Relaxed structures from a DFT study of the reaction Si4H10(g) → Si2H5* + Si2H5* (dissociative adsorption; the two halves go to the two atoms of one dimer) at whichever two nearby dimer atoms give the lowest path (bare Si and bare Si) on clean Si(001)-2×1

They can include metastable forms and reference structures, such as a clean host or a free molecule. Learned potentials proposed many of the starting structures, and made any amorphous part.

A slab (H42Si116), relaxed in r2SCAN+rVV10 with the first 64 atoms held:
158
Lattice="15.3748 0 0 0 15.3748 0 0 0 30" pbc="T T F"
H 1.922 0.789 6
H 5.766 0.789 6
H 9.609 0.789 6
H 13.453 0.789 6
H 1.922 3.055 6
H 5.766 3.055 6
H 9.609 3.055 6
H 13.453 3.055 6
H 1.922 4.633 6
H 5.766 4.633 6
H 9.609 4.633 6
H 13.453 4.633 6
H 1.922 6.899 6
H 5.766 6.899 6
H 9.609 6.899 6
H 13.453 6.899 6
H 1.922 8.476 6
H 5.766 8.476 6
H 9.609 8.476 6
H 13.453 8.476 6
H 1.922 10.742 6
H 5.766 10.742 6
H 9.609 10.742 6
H 13.453 10.742 6
H 1.922 12.32 6
H 5.766 12.32 6
H 9.609 12.32 6
H 13.453 12.32 6
H 1.922 14.586 6
H 5.766 14.586 6
H 9.609 14.586 6
H 13.453 14.586 6
Si 1.922 1.922 6.968
Si 5.766 1.922 6.968
Si 9.609 1.922 6.968
Si 13.453 1.922 6.968
Si 1.922 5.766 6.968
Si 5.766 5.766 6.968
Si 9.609 5.766 6.968
Si 13.453 5.766 6.968
Si 1.922 9.609 6.968
Si 5.766 9.609 6.968
Si 9.609 9.609 6.968
Si 13.453 9.609 6.968
Si 1.922 13.453 6.968
Si 5.766 13.453 6.968
Si 9.609 13.453 6.968
Si 13.453 13.453 6.968
Si 0 1.922 8.327
Si 3.844 1.922 8.327
Si 7.687 1.922 8.327
Si 11.531 1.922 8.327
Si 0 5.766 8.327
Si 3.844 5.766 8.327
Si 7.687 5.766 8.327
Si 11.531 5.766 8.327
Si 0 9.609 8.327
Si 3.844 9.609 8.327
Si 7.687 9.609 8.327
Si 11.531 9.609 8.327
Si 0 13.453 8.327
Si 3.844 13.453 8.327
Si 7.687 13.453 8.327
Si 11.531 13.453 8.327
Si 3.858 0 9.685
Si 7.625 0.001 9.682
Si 11.546 0 9.685
Si 15.307 0 9.682
Si 3.909 3.844 9.683
Si 7.67 3.843 9.686
Si 11.589 3.843 9.682
Si 15.357 3.844 9.686
Si 3.866 7.688 9.68
Si 7.625 7.688 9.68
Si 11.545 7.687 9.684
Si 15.31 7.688 9.68
Si 3.911 11.53 9.684
Si 7.673 11.531 9.688
Si 11.59 11.53 9.683
Si 15.358 11.53 9.687
Si 1.886 0.001 10.94
Si 9.579 0 10.943
Si 1.955 3.844 10.941
Si 9.635 3.845 10.946
Si 1.897 7.69 10.926
Si 9.577 7.688 10.94
Si 1.956 11.531 10.942
Si 9.639 11.526 10.951
Si 5.736 0.002 11.138
Si 5.795 3.847 11.146
Si 13.477 3.84 11.137
Si 5.739 7.688 11.139
Si 13.424 7.688 11.137
Si 5.797 11.528 11.146
Si 13.478 11.531 11.14
Si 13.422 15.373 11.144
Si 1.92 1.922 12.271
Si 9.607 1.921 12.271
Si 1.928 5.776 12.255
Si 9.604 5.767 12.265
Si 1.931 9.602 12.262
Si 9.611 9.604 12.274
Si 1.921 13.453 12.269
Si 9.608 13.453 12.271
Si 13.444 5.763 12.538
Si 13.446 9.609 12.547
Si 5.769 13.458 12.546
Si 5.765 1.921 12.55
Si 13.448 1.922 12.551
Si 5.776 5.773 12.552
Si 5.78 9.603 12.555
Si 13.45 13.45 12.552
Si 0.1 1.809 13.805
Si 7.791 1.814 13.805
Si 3.736 2.031 13.805
Si 11.424 2.031 13.809
Si 3.74 5.672 13.797
Si 11.409 5.673 13.775
Si 0.105 5.864 13.769
Si 7.8 5.897 13.814
Si 0.107 9.503 13.781
Si 7.804 9.476 13.817
Si 3.746 9.717 13.804
Si 11.415 9.697 13.793
Si 11.425 13.345 13.808
Si 3.741 13.355 13.797
Si 0.103 13.553 13.803
Si 7.793 13.559 13.804
Si 2.85 0.003 14.544
Si 10.541 0 14.539
Si 0.986 3.841 14.526
Si 8.662 3.855 14.517
Si 0.993 11.524 14.538
Si 8.666 11.519 14.519
Si 2.859 7.695 14.551
Si 10.629 7.681 14.709
Si 10.881 3.863 15.232
Si 0.602 7.679 15.232
Si 10.882 11.518 15.237
Si 8.318 -0.001 15.26
Si 3.208 3.854 15.253
Si 8.304 7.684 15.33
Si 3.222 11.539 15.255
Si 0.623 15.369 15.265
H 13.76 10.038 16.016
H 13.81 5.106 16.069
H 11.453 7.618 16.281
Si 13.636 9.608 17.435
Si 13.589 5.566 17.463
Si 12.42 7.604 17.516
H 1.416 9.971 17.558
H 14.903 5.782 18.12
H 12.819 10.627 18.148
H 12.817 4.547 18.213
Si 0.371 9.412 18.454
H 11.438 7.618 18.633
H 0.695 8.01 18.804
H 0.343 10.217 19.705

A slab (H42Si116), relaxed in r2SCAN+rVV10 with the first 64 atoms held:
158
Lattice="15.3748 0 0 0 15.3748 0 0 0 30" pbc="T T F"
H 1.922 0.789 6
H 5.766 0.789 6
H 9.609 0.789 6
H 13.453 0.789 6
H 1.922 3.055 6
H 5.766 3.055 6
H 9.609 3.055 6
H 13.453 3.055 6
H 1.922 4.633 6
H 5.766 4.633 6
H 9.609 4.633 6
H 13.453 4.633 6
H 1.922 6.899 6
H 5.766 6.899 6
H 9.609 6.899 6
H 13.453 6.899 6
H 1.922 8.476 6
H 5.766 8.476 6
H 9.609 8.476 6
H 13.453 8.476 6
H 1.922 10.742 6
H 5.766 10.742 6
H 9.609 10.742 6
H 13.453 10.742 6
H 1.922 12.32 6
H 5.766 12.32 6
H 9.609 12.32 6
H 13.453 12.32 6
H 1.922 14.586 6
H 5.766 14.586 6
H 9.609 14.586 6
H 13.453 14.586 6
Si 1.922 1.922 6.968
Si 5.766 1.922 6.968
Si 9.609 1.922 6.968
Si 13.453 1.922 6.968
Si 1.922 5.766 6.968
Si 5.766 5.766 6.968
Si 9.609 5.766 6.968
Si 13.453 5.766 6.968
Si 1.922 9.609 6.968
Si 5.766 9.609 6.968
Si 9.609 9.609 6.968
Si 13.453 9.609 6.968
Si 1.922 13.453 6.968
Si 5.766 13.453 6.968
Si 9.609 13.453 6.968
Si 13.453 13.453 6.968
Si 0 1.922 8.327
Si 3.844 1.922 8.327
Si 7.687 1.922 8.327
Si 11.531 1.922 8.327
Si 0 5.766 8.327
Si 3.844 5.766 8.327
Si 7.687 5.766 8.327
Si 11.531 5.766 8.327
Si 0 9.609 8.327
Si 3.844 9.609 8.327
Si 7.687 9.609 8.327
Si 11.531 9.609 8.327
Si 0 13.453 8.327
Si 3.844 13.453 8.327
Si 7.687 13.453 8.327
Si 11.531 13.453 8.327
Si 3.862 0.001 9.688
Si 7.63 0.002 9.688
Si 11.545 0.001 9.689
Si 15.309 0.001 9.684
Si 3.906 3.841 9.68
Si 7.663 3.838 9.677
Si 11.592 3.841 9.679
Si 15.359 3.842 9.683
Si 3.862 7.689 9.681
Si 7.625 7.69 9.679
Si 11.552 7.692 9.679
Si 15.313 7.69 9.678
Si 3.911 11.53 9.684
Si 7.677 11.528 9.691
Si 11.589 11.529 9.689
Si 15.355 11.53 9.689
Si 1.89 0.002 10.942
Si 1.953 3.845 10.939
Si 9.629 3.828 10.925
Si 1.893 7.692 10.935
Si 9.584 7.7 10.928
Si 1.954 11.532 10.94
Si 9.582 0.006 10.958
Si 9.64 11.519 10.964
Si 5.741 0.001 11.146
Si 13.422 0.002 11.146
Si 5.789 3.839 11.137
Si 13.481 3.841 11.133
Si 5.737 7.689 11.135
Si 13.429 7.696 11.134
Si 5.798 11.527 11.146
Si 13.476 11.53 11.149
Si 9.6 5.762 12.202
Si 1.92 1.925 12.269
Si 9.606 1.931 12.289
Si 1.925 5.771 12.26
Si 1.922 9.609 12.267
Si 9.612 9.594 12.299
Si 1.922 13.453 12.268
Si 9.609 13.452 12.276
Si 5.764 5.764 12.532
Si 13.455 5.77 12.523
Si 5.769 1.924 12.559
Si 13.446 1.927 12.554
Si 5.774 9.602 12.555
Si 13.446 9.607 12.562
Si 5.77 13.452 12.552
Si 13.449 13.454 12.556
Si 11.396 5.674 13.7
Si 7.814 5.879 13.727
Si 0.102 1.816 13.804
Si 7.8 1.826 13.816
Si 3.737 2.032 13.804
Si 11.427 2.053 13.824
Si 3.74 5.662 13.797
Si 0.105 5.872 13.784
Si 0.106 9.501 13.802
Si 7.79 9.471 13.832
Si 3.74 9.713 13.801
Si 11.42 9.696 13.833
Si 3.74 13.346 13.802
Si 11.421 13.359 13.812
Si 7.795 13.549 13.809
Si 0.106 13.556 13.804
Si 2.856 0.001 14.537
Si 10.541 0.02 14.547
Si 0.986 3.847 14.534
Si 2.852 7.687 14.539
Si 0.997 11.528 14.538
Si 8.666 11.509 14.545
Si 8.6 3.875 14.653
Si 10.6 7.653 14.669
Si 10.915 3.919 15.228
Si 0.632 -0.001 15.256
Si 8.318 -0.001 15.257
Si 3.213 3.85 15.261
Si 8.288 7.629 15.274
Si 0.618 7.679 15.257
Si 3.223 11.53 15.261
Si 10.888 11.533 15.252
H 7.809 4.22 16.219
H 13.863 4.937 16.227
H 11.409 7.295 16.236
Si 13.34 5.117 17.605
Si 11.556 6.64 17.644
H 9.015 2.753 17.736
Si 8.314 4.053 17.683
H 12.86 3.824 18.148
H 7.008 3.959 18.393
H 11.887 7.864 18.43
H 14.431 5.645 18.467
Si 9.528 5.869 18.522
H 8.591 6.987 18.783
H 9.963 5.334 19.853

A slab (H42Si116), relaxed in r2SCAN+rVV10 with the first 64 atoms held:
158
Lattice="15.3748 0 0 0 15.3748 0 0 0 30" pbc="T T F"
H 1.922 0.789 6
H 5.766 0.789 6
H 9.609 0.789 6
H 13.453 0.789 6
H 1.922 3.055 6
H 5.766 3.055 6
H 9.609 3.055 6
H 13.453 3.055 6
H 1.922 4.633 6
H 5.766 4.633 6
H 9.609 4.633 6
H 13.453 4.633 6
H 1.922 6.899 6
H 5.766 6.899 6
H 9.609 6.899 6
H 13.453 6.899 6
H 1.922 8.476 6
H 5.766 8.476 6
H 9.609 8.476 6
H 13.453 8.476 6
H 1.922 10.742 6
H 5.766 10.742 6
H 9.609 10.742 6
H 13.453 10.742 6
H 1.922 12.32 6
H 5.766 12.32 6
H 9.609 12.32 6
H 13.453 12.32 6
H 1.922 14.586 6
H 5.766 14.586 6
H 9.609 14.586 6
H 13.453 14.586 6
Si 1.922 1.922 6.968
Si 5.766 1.922 6.968
Si 9.609 1.922 6.968
Si 13.453 1.922 6.968
Si 1.922 5.766 6.968
Si 5.766 5.766 6.968
Si 9.609 5.766 6.968
Si 13.453 5.766 6.968
Si 1.922 9.609 6.968
Si 5.766 9.609 6.968
Si 9.609 9.609 6.968
Si 13.453 9.609 6.968
Si 1.922 13.453 6.968
Si 5.766 13.453 6.968
Si 9.609 13.453 6.968
Si 13.453 13.453 6.968
Si 0 1.922 8.327
Si 3.844 1.922 8.327
Si 7.687 1.922 8.327
Si 11.531 1.922 8.327
Si 0 5.766 8.327
Si 3.844 5.766 8.327
Si 7.687 5.766 8.327
Si 11.531 5.766 8.327
Si 0 9.609 8.327
Si 3.844 9.609 8.327
Si 7.687 9.609 8.327
Si 11.531 9.609 8.327
Si 0 13.453 8.327
Si 3.844 13.453 8.327
Si 7.687 13.453 8.327
Si 11.531 13.453 8.327
Si 3.859 0 9.684
Si 7.622 0 9.681
Si 11.549 0 9.687
Si 15.313 0 9.685
Si 3.905 3.845 9.683
Si 7.671 3.844 9.686
Si 11.598 3.843 9.682
Si 15.36 3.842 9.686
Si 3.859 7.687 9.683
Si 7.624 7.687 9.68
Si 11.55 7.688 9.684
Si 15.31 7.687 9.679
Si 3.903 11.53 9.684
Si 7.669 11.53 9.686
Si 11.595 11.531 9.683
Si 15.356 11.534 9.683
Si 1.894 0 10.946
Si 9.577 0.002 10.939
Si 1.951 3.846 10.946
Si 9.643 3.846 10.94
Si 1.888 7.687 10.935
Si 9.58 7.689 10.936
Si 1.945 11.534 10.94
Si 9.64 11.531 10.942
Si 13.426 -0.001 11.146
Si 5.793 3.847 11.141
Si 13.484 3.841 11.143
Si 5.738 7.687 11.137
Si 13.425 7.687 11.141
Si 5.791 11.526 11.142
Si 13.482 11.533 11.142
Si 5.736 15.373 11.139
Si 1.926 1.923 12.272
Si 9.609 1.924 12.267
Si 1.926 5.768 12.265
Si 9.617 5.771 12.264
Si 1.915 9.612 12.252
Si 9.611 9.607 12.269
Si 1.925 13.452 12.273
Si 9.608 13.455 12.267
Si 5.765 1.922 12.544
Si 5.765 5.77 12.548
Si 13.466 5.763 12.547
Si 13.465 9.61 12.547
Si 5.764 13.45 12.546
Si 13.455 1.92 12.557
Si 5.759 9.603 12.551
Si 13.457 13.453 12.556
Si 0.112 1.814 13.807
Si 7.789 1.814 13.799
Si 3.746 2.028 13.805
Si 11.422 2.028 13.808
Si 3.726 5.68 13.782
Si 11.437 5.652 13.798
Si 0.115 5.891 13.803
Si 7.799 5.877 13.791
Si 0.115 9.485 13.803
Si 7.791 9.498 13.803
Si 3.707 9.695 13.765
Si 11.435 9.719 13.796
Si 3.743 13.335 13.807
Si 11.424 13.351 13.805
Si 0.113 13.552 13.812
Si 7.789 13.559 13.8
Si 10.525 0.001 14.538
Si 8.67 3.845 14.53
Si 0.984 3.855 14.522
Si 10.568 7.685 14.526
Si 0.996 11.514 14.53
Si 8.674 11.53 14.533
Si 2.87 15.37 14.541
Si 2.921 7.688 14.706
Si 3.209 3.859 15.23
Si 3.224 11.504 15.243
Si 8.299 0 15.263
Si 10.89 3.846 15.261
Si 0.592 7.686 15.315
Si 8.344 7.682 15.251
Si 10.897 11.531 15.255
Si 0.648 15.373 15.259
H 5.567 8.808 16.046
H 6.103 5.156 16.286
H 3.464 7.646 16.358
Si 4.842 7.979 17.04
Si 5.72 5.867 17.535
H 2.731 5.229 18.428
H 6.942 6.098 18.352
H 2.778 9.849 18.563
H 4.185 3.291 18.669
Si 4.087 4.763 18.81
Si 4.083 9.228 18.881
H 5.095 10.266 19.192
H 3.937 8.308 20.037
H 4.323 5.133 20.233

A slab (H42Si116), relaxed in r2SCAN+rVV10 with the first 64 atoms held:
158
Lattice="15.3748 0 0 0 15.3748 0 0 0 30" pbc="T T F"
H 1.922 0.789 6
H 5.766 0.789 6
H 9.609 0.789 6
H 13.453 0.789 6
H 1.922 3.055 6
H 5.766 3.055 6
H 9.609 3.055 6
H 13.453 3.055 6
H 1.922 4.633 6
H 5.766 4.633 6
H 9.609 4.633 6
H 13.453 4.633 6
H 1.922 6.899 6
H 5.766 6.899 6
H 9.609 6.899 6
H 13.453 6.899 6
H 1.922 8.476 6
H 5.766 8.476 6
H 9.609 8.476 6
H 13.453 8.476 6
H 1.922 10.742 6
H 5.766 10.742 6
H 9.609 10.742 6
H 13.453 10.742 6
H 1.922 12.32 6
H 5.766 12.32 6
H 9.609 12.32 6
H 13.453 12.32 6
H 1.922 14.586 6
H 5.766 14.586 6
H 9.609 14.586 6
H 13.453 14.586 6
Si 1.922 1.922 6.968
Si 5.766 1.922 6.968
Si 9.609 1.922 6.968
Si 13.453 1.922 6.968
Si 1.922 5.766 6.968
Si 5.766 5.766 6.968
Si 9.609 5.766 6.968
Si 13.453 5.766 6.968
Si 1.922 9.609 6.968
Si 5.766 9.609 6.968
Si 9.609 9.609 6.968
Si 13.453 9.609 6.968
Si 1.922 13.453 6.968
Si 5.766 13.453 6.968
Si 9.609 13.453 6.968
Si 13.453 13.453 6.968
Si 0 1.922 8.327
Si 3.844 1.922 8.327
Si 7.687 1.922 8.327
Si 11.531 1.922 8.327
Si 0 5.766 8.327
Si 3.844 5.766 8.327
Si 7.687 5.766 8.327
Si 11.531 5.766 8.327
Si 0 9.609 8.327
Si 3.844 9.609 8.327
Si 7.687 9.609 8.327
Si 11.531 9.609 8.327
Si 0 13.453 8.327
Si 3.844 13.453 8.327
Si 7.687 13.453 8.327
Si 11.531 13.453 8.327
Si 11.556 0.001 9.692
Si 15.315 0.001 9.685
Si 3.893 3.842 9.672
Si 7.667 3.845 9.677
Si 11.587 3.84 9.684
Si 15.344 3.843 9.691
Si 3.87 7.689 9.687
Si 7.636 7.686 9.679
Si 11.565 7.689 9.671
Si 15.323 7.685 9.674
Si 3.894 11.531 9.677
Si 7.646 11.533 9.674
Si 11.565 11.533 9.691
Si 15.346 11.534 9.687
Si 3.876 15.373 9.696
Si 7.657 15.372 9.703
Si 1.898 0 10.943
Si 1.945 3.843 10.939
Si 9.627 3.84 10.938
Si 1.899 7.685 10.938
Si 9.603 7.691 10.919
Si 1.943 11.532 10.939
Si 9.593 11.539 10.943
Si 9.612 15.372 10.99
Si 5.779 3.839 11.113
Si 5.752 7.697 11.141
Si 13.443 7.676 11.124
Si 5.773 11.529 11.133
Si 13.461 11.543 11.141
Si 13.434 0.01 11.15
Si 13.468 3.837 11.157
Si 5.766 15.362 11.157
Si 9.68 5.774 12.225
Si 9.545 9.605 12.226
Si 1.921 1.924 12.269
Si 9.665 1.942 12.296
Si 1.927 5.764 12.267
Si 1.921 9.607 12.263
Si 9.611 13.436 12.312
Si 1.925 13.452 12.271
Si 5.755 1.933 12.537
Si 5.756 5.754 12.515
Si 13.465 9.603 12.512
Si 13.425 1.922 12.581
Si 13.448 5.769 12.554
Si 5.775 9.617 12.556
Si 5.782 13.433 12.566
Si 13.448 13.46 12.561
Si 7.833 5.788 13.664
Si 11.391 9.574 13.664
Si 0.101 1.819 13.803
Si 7.785 1.936 13.788
Si 3.737 2.034 13.802
Si 3.746 5.657 13.801
Si 11.419 5.68 13.803
Si 0.107 5.87 13.799
Si 0.103 9.5 13.793
Si 3.739 9.721 13.796
Si 7.808 9.692 13.801
Si 3.744 13.337 13.804
Si 11.426 13.527 13.833
Si 0.105 13.565 13.803
Si 11.403 1.965 13.863
Si 7.798 13.293 13.851
Si 0.993 3.844 14.542
Si 2.862 7.69 14.532
Si 0.983 11.532 14.53
Si 8.725 15.313 14.55
Si 2.867 15.372 14.534
Si 8.74 3.884 14.702
Si 10.576 11.51 14.715
Si 8.402 7.692 14.923
Si 10.811 7.674 14.936
Si 10.93 0.032 15.188
Si 0.644 0.004 15.255
Si 3.225 3.847 15.268
Si 11.029 3.857 15.291
Si 0.634 7.687 15.255
Si 3.204 11.526 15.261
Si 8.262 11.474 15.327
H 13.541 10.637 16.171
H 7.804 4.046 16.302
H 11.258 11.319 16.383
H 5.891 7.299 16.779
Si 7.367 7.191 16.96
Si 12.352 10.407 17.03
Si 11.671 8.156 17.065
H 12.915 7.403 17.381
Si 7.78 4.957 17.566
H 7.762 8.011 18.137
H 9.099 4.718 18.194
H 10.705 7.977 18.182
H 12.534 11.079 18.342
H 6.696 4.331 18.365

A slab (H42Si116), relaxed in r2SCAN+rVV10 with the first 64 atoms held:
158
Lattice="15.3748 0 0 0 15.3748 0 0 0 30" pbc="T T F"
H 1.922 0.789 6
H 5.766 0.789 6
H 9.609 0.789 6
H 13.453 0.789 6
H 1.922 3.055 6
H 5.766 3.055 6
H 9.609 3.055 6
H 13.453 3.055 6
H 1.922 4.633 6
H 5.766 4.633 6
H 9.609 4.633 6
H 13.453 4.633 6
H 1.922 6.899 6
H 5.766 6.899 6
H 9.609 6.899 6
H 13.453 6.899 6
H 1.922 8.476 6
H 5.766 8.476 6
H 9.609 8.476 6
H 13.453 8.476 6
H 1.922 10.742 6
H 5.766 10.742 6
H 9.609 10.742 6
H 13.453 10.742 6
H 1.922 12.32 6
H 5.766 12.32 6
H 9.609 12.32 6
H 13.453 12.32 6
H 1.922 14.586 6
H 5.766 14.586 6
H 9.609 14.586 6
H 13.453 14.586 6
Si 1.922 1.922 6.968
Si 5.766 1.922 6.968
Si 9.609 1.922 6.968
Si 13.453 1.922 6.968
Si 1.922 5.766 6.968
Si 5.766 5.766 6.968
Si 9.609 5.766 6.968
Si 13.453 5.766 6.968
Si 1.922 9.609 6.968
Si 5.766 9.609 6.968
Si 9.609 9.609 6.968
Si 13.453 9.609 6.968
Si 1.922 13.453 6.968
Si 5.766 13.453 6.968
Si 9.609 13.453 6.968
Si 13.453 13.453 6.968
Si 0 1.922 8.327
Si 3.844 1.922 8.327
Si 7.687 1.922 8.327
Si 11.531 1.922 8.327
Si 0 5.766 8.327
Si 3.844 5.766 8.327
Si 7.687 5.766 8.327
Si 11.531 5.766 8.327
Si 0 9.609 8.327
Si 3.844 9.609 8.327
Si 7.687 9.609 8.327
Si 11.531 9.609 8.327
Si 0 13.453 8.327
Si 3.844 13.453 8.327
Si 7.687 13.453 8.327
Si 11.531 13.453 8.327
Si 3.87 0 9.693
Si 7.634 0.001 9.691
Si 11.545 0.005 9.687
Si 15.315 0.003 9.68
Si 3.899 3.84 9.675
Si 7.67 3.839 9.682
Si 11.592 3.841 9.68
Si 15.353 3.843 9.687
Si 3.869 7.691 9.684
Si 7.64 7.69 9.682
Si 11.569 7.689 9.67
Si 15.322 7.687 9.678
Si 3.903 11.532 9.682
Si 7.658 11.53 9.686
Si 11.567 11.528 9.693
Si 15.351 11.53 9.688
Si 1.893 0.003 10.94
Si 1.95 3.846 10.939
Si 9.638 3.83 10.937
Si 1.9 7.689 10.938
Si 9.612 7.689 10.92
Si 1.949 11.534 10.941
Si 9.588 0.01 10.964
Si 9.61 11.519 10.967
Si 13.426 0.015 11.134
Si 5.782 3.831 11.124
Si 13.475 3.847 11.145
Si 5.749 7.699 11.138
Si 13.439 7.679 11.132
Si 5.782 11.536 11.148
Si 13.462 11.528 11.138
Si 5.749 15.368 11.159
Si 9.662 5.765 12.208
Si 1.916 1.926 12.268
Si 9.603 1.932 12.305
Si 1.923 5.769 12.265
Si 1.921 9.61 12.266
Si 9.581 9.583 12.277
Si 1.919 13.457 12.269
Si 9.546 13.452 12.276
Si 5.745 5.758 12.508
Si 13.456 9.601 12.538
Si 13.466 13.462 12.526
Si 5.763 1.926 12.559
Si 13.439 1.928 12.561
Si 13.442 5.767 12.552
Si 5.772 9.614 12.561
Si 5.781 13.448 12.577
Si 7.817 5.786 13.65
Si 0.099 1.823 13.804
Si 7.786 1.834 13.825
Si 3.73 2.031 13.804
Si 11.423 2.07 13.845
Si 3.739 5.66 13.799
Si 11.395 5.688 13.771
Si 0.103 5.874 13.793
Si 0.104 9.501 13.797
Si 11.423 9.541 13.781
Si 7.805 9.649 13.816
Si 3.737 9.722 13.803
Si 3.736 13.35 13.804
Si 7.808 13.461 13.848
Si 11.435 13.474 13.766
Si 0.102 13.568 13.803
Si 2.842 0.002 14.536
Si 10.463 0.071 14.544
Si 0.984 3.852 14.546
Si 2.858 7.691 14.536
Si 0.977 11.534 14.533
Si 10.44 11.516 14.544
Si 8.628 3.853 14.694
Si 10.82 7.614 15.009
Si 8.409 7.655 14.952
Si 8.242 11.537 15.195
Si 8.259 15.357 15.23
Si 0.617 0.008 15.264
Si 3.217 3.849 15.265
Si 10.938 3.902 15.284
Si 0.627 7.685 15.253
Si 3.199 11.536 15.257
H 7.756 3.995 16.27
H 13.808 5.308 16.344
H 5.866 7.213 16.754
Si 7.341 7.133 16.965
Si 11.712 7.598 17.188
H 12.361 8.918 17.426
Si 7.777 4.899 17.55
Si 13.249 5.866 17.605
H 9.112 4.648 18.137
H 10.597 7.482 18.173
H 7.7 7.95 18.155
H 6.711 4.249 18.354
H 12.583 4.775 18.358
H 14.371 6.397 18.424

A slab (H42Si116), relaxed in r2SCAN+rVV10 with the first 64 atoms held:
158
Lattice="15.3748 0 0 0 15.3748 0 0 0 30" pbc="T T F"
H 1.922 0.789 6
H 5.766 0.789 6
H 9.609 0.789 6
H 13.453 0.789 6
H 1.922 3.055 6
H 5.766 3.055 6
H 9.609 3.055 6
H 13.453 3.055 6
H 1.922 4.633 6
H 5.766 4.633 6
H 9.609 4.633 6
H 13.453 4.633 6
H 1.922 6.899 6
H 5.766 6.899 6
H 9.609 6.899 6
H 13.453 6.899 6
H 1.922 8.476 6
H 5.766 8.476 6
H 9.609 8.476 6
H 13.453 8.476 6
H 1.922 10.742 6
H 5.766 10.742 6
H 9.609 10.742 6
H 13.453 10.742 6
H 1.922 12.32 6
H 5.766 12.32 6
H 9.609 12.32 6
H 13.453 12.32 6
H 1.922 14.586 6
H 5.766 14.586 6
H 9.609 14.586 6
H 13.453 14.586 6
Si 1.922 1.922 6.968
Si 5.766 1.922 6.968
Si 9.609 1.922 6.968
Si 13.453 1.922 6.968
Si 1.922 5.766 6.968
Si 5.766 5.766 6.968
Si 9.609 5.766 6.968
Si 13.453 5.766 6.968
Si 1.922 9.609 6.968
Si 5.766 9.609 6.968
Si 9.609 9.609 6.968
Si 13.453 9.609 6.968
Si 1.922 13.453 6.968
Si 5.766 13.453 6.968
Si 9.609 13.453 6.968
Si 13.453 13.453 6.968
Si 0 1.922 8.327
Si 3.844 1.922 8.327
Si 7.687 1.922 8.327
Si 11.531 1.922 8.327
Si 0 5.766 8.327
Si 3.844 5.766 8.327
Si 7.687 5.766 8.327
Si 11.531 5.766 8.327
Si 0 9.609 8.327
Si 3.844 9.609 8.327
Si 7.687 9.609 8.327
Si 11.531 9.609 8.327
Si 0 13.453 8.327
Si 3.844 13.453 8.327
Si 7.687 13.453 8.327
Si 11.531 13.453 8.327
Si 3.876 -0.001 9.695
Si 7.642 -0.001 9.7
Si 11.541 0.003 9.694
Si 15.313 0.002 9.683
Si 3.901 3.84 9.676
Si 7.673 3.842 9.684
Si 11.593 3.842 9.682
Si 15.352 3.844 9.689
Si 3.867 7.689 9.685
Si 7.633 7.686 9.679
Si 11.563 7.689 9.671
Si 15.32 7.685 9.676
Si 3.902 11.533 9.68
Si 7.652 11.535 9.677
Si 11.572 11.529 9.684
Si 15.355 11.532 9.684
Si 1.895 0 10.938
Si 1.95 3.843 10.94
Si 9.641 3.838 10.943
Si 1.897 7.685 10.938
Si 9.601 7.685 10.919
Si 1.949 11.532 10.941
Si 9.608 11.536 10.938
Si 9.592 0.002 10.991
Si 13.423 0.012 11.141
Si 5.785 3.83 11.126
Si 13.474 3.847 11.15
Si 5.747 7.698 11.138
Si 13.437 7.677 11.128
Si 5.779 11.539 11.142
Si 13.468 11.534 11.128
Si 5.756 15.365 11.166
Si 9.673 5.772 12.227
Si 9.537 9.602 12.225
Si 1.917 1.921 12.267
Si 9.609 1.941 12.31
Si 1.923 5.765 12.268
Si 1.918 9.607 12.263
Si 9.557 13.433 12.297
Si 1.923 13.455 12.269
Si 5.75 5.757 12.51
Si 13.46 9.607 12.516
Si 13.463 13.455 12.534
Si 5.769 1.927 12.563
Si 13.438 1.928 12.566
Si 13.441 5.77 12.559
Si 5.769 9.619 12.55
Si 5.794 13.441 12.582
Si 7.823 5.789 13.659
Si 11.381 9.574 13.668
Si 0.102 1.816 13.805
Si 7.795 1.846 13.834
Si 3.732 2.028 13.802
Si 11.422 2.072 13.849
Si 3.743 5.658 13.802
Si 11.407 5.686 13.808
Si 0.103 5.872 13.801
Si 0.099 9.5 13.793
Si 3.736 9.721 13.796
Si 7.797 9.699 13.798
Si 3.742 13.345 13.803
Si 11.437 13.439 13.79
Si 0.105 13.566 13.801
Si 7.818 13.4 13.864
Si 0.989 3.845 14.542
Si 2.859 7.691 14.533
Si 0.979 11.532 14.529
Si 2.847 15.371 14.536
Si 10.491 0.057 14.555
Si 8.646 3.863 14.716
Si 10.486 11.488 14.704
Si 8.39 7.695 14.919
Si 10.8 7.678 14.942
Si 8.286 15.337 15.185
Si 0.621 0.001 15.268
Si 3.219 3.844 15.263
Si 10.96 3.894 15.322
Si 0.63 7.688 15.257
Si 3.2 11.531 15.255
Si 8.195 11.514 15.298
H 13.518 10.666 16.167
H 7.761 4.031 16.291
H 11.228 11.317 16.389
H 5.873 7.302 16.768
Si 7.349 7.194 16.951
Si 12.333 10.425 17.031
Si 11.669 8.169 17.067
H 12.918 7.42 17.374
Si 7.754 4.958 17.555
H 7.741 8.005 18.136
H 9.075 4.71 18.176
H 10.709 7.981 18.188
H 12.523 11.087 18.347
H 6.671 4.329 18.352
